{"compound": "Hf2MoSi4V", "space_group": "Pmmm", "method": "PBE", "crystallographic density Dx [g/cc]": 8.191, "nearest-neighbor distance averaged over all atoms [Å]": 2.571, "cell length a [Å]": 3.659, "lattice constant b [Å]": 4.565, "lattice constant c [Å]": 7.479, "⟨d⟩ from the V site to its 4 NNs [Å]": 2.504}
{"compound": "C4Ta2TiV5", "space_group": "P3m1", "system": "(0001) in-plane biaxial strain of -4.5%", "method": "r2SCAN", "calculated energy gap [eV]": 0.00}